Calculations on an O atom (bonded to 1 Ga and 3 Zn; 2.92 Å from the defect) at an O vacancy with one H 2.2 Å away (charge -1; as H on metal; the missing O was bonded to 1 Ga and 3 Zn; the metals nearest to the vacant site are Ga at 1.5 Å, Zn at 1.7 Å, Zn at 1.8 Å, Zn at 2.0 Å and Ga at 3.3 Å) in amorphous oxide of Ga and Zn in the atomic ratio 1:1 with r2SCAN (remark: not checked against measurements; a learned potential made the glass; metals trap two of the electrons; without the cell's charged background, about 0.2 eV higher per unit of positive charge; with the core hole its sign may differ) yield an initial-state O 1s core-level binding energy shift relative to the O average in the defect-free film of -0.47 eV and an O 1s binding energy shift without final-state effects, relative to the same atom in the absence of the defect of 0.03 eV.